Calculations on the (11-20) ordered InAs0.5Sb0.5 surface (P3m1, trigonal) (6.7 Å film) with RPBE yield an ionization energy of 4.9 eV.